According to r2SCAN, Ar at a vacancy trap on the N sublattice of dititanium nitride in P4₂/mnm (Ar next to 6 Ti) (remark: not checked against measurements) has a binding energy of interstitial argon to the vacancy excluding ZPE (positive for attraction) of 1.11 eV and an interstitial Ar–vacancy binding energy including zero-point energy (positive = attractive) of 1.10 eV.